Calculated properties

PbInF7 (Pmmn, no. 59)
functional: HSE06+D3
total magnetic moment per atom: 0.00 μB per atom

B2SbAs (I-42d)
functional: HSE06+D3
total magnetic moment per atom: 0.00 μB per atom

RbBaSnNbO6 (F-43m)
functional: DFT-r2SCAN
total magnetic moment per atom: 0.00 μB per atom

Mn6TiO8 (Fm-3m)
functional: DFT-r2SCAN
total magnetic moment per atom: 0.00 μB per atom

GaAl3O6 (Cm)
functional: DFT-r2SCAN
total magnetic moment per atom: 0.00 μB per atom

Th4Ge3Bi (Pmmm, no. 47)
functional: r2SCAN+rVV10
total magnetic moment per atom: 0.00 μB per atom

Mg6Al2O9 (P-31m, no. 162)
functional: DFT-r2SCAN
total magnetic moment per atom: 0.00 μB per atom

Bi2CoIrSe2 (P2_12_12_1, no. 19)
functional: r2SCAN+rVV10
total magnetic moment per atom: 0.00 μB per atom

Pb4Fe3O8Cl (P4/mbm, no. 127)
functional: r2SCAN+U
total magnetic moment per atom: 0.00 μB per atom

Ti4Cd2AlC2Bi (P-3m1, no. 164)
functional: r2SCAN+rVV10
total magnetic moment per atom: 0.00 μB per atom

Sr2Mn2O5 (Pbam)
functional: r2SCAN+U
total magnetic moment per atom: 0.00 μB per atom

LiRuTeO6 (P-31c)
functional: DFT-r2SCAN
total magnetic moment per atom: 0.00 μB per atom

LaRu3Rh3As4 (P-6m2, no. 187)
functional: DFT (LDA)
total magnetic moment per atom: 0.00 μB per atom

BaBeO2 (Fmmm, no. 69)
functional: DFT-r2SCAN
total magnetic moment per atom: 0.00 μB per atom

Nb2Mo2O11 (Pmn21)
functional: DFT-r2SCAN
total magnetic moment per atom: 0.00 μB per atom

Ti3CoNi2Ga3 (P-62c, no. 190)
functional: DFT-r2SCAN
total magnetic moment per atom: 0.00 μB per atom

Ta2IrAl3 (Cmcm, no. 63)
functional: DFT-r2SCAN
total magnetic moment per atom: 0.00 μB per atom

AgAu2TaSe4 (P-42m, no. 111)
functional: r2SCAN+rVV10
total magnetic moment per atom: 0.00 μB per atom

SbSe2 (C2/m, no. 12)
functional: r2SCAN+D4
total magnetic moment per atom: 0.00 μB per atom

SrLuCuS3 (Cmcm, no. 63)
functional: DFT-r2SCAN
total magnetic moment per atom: 0.00 μB per atom

NaSbS2 (P1, no. 1)
functional: DFT-r2SCAN
total magnetic moment per atom: 0.00 μB per atom

L12 MgAg3 (Pm-3m, no. 221)
functional: DFT-r2SCAN
total magnetic moment per atom: 0.00 μB per atom

CsRbNaTlF6 (F-43m, no. 216)
functional: DFT-r2SCAN
total magnetic moment per atom: 0.00 μB per atom

MgIrSn2 (Cmcm)
functional: optB86b-vdW
total magnetic moment per atom: 0.00 μB per atom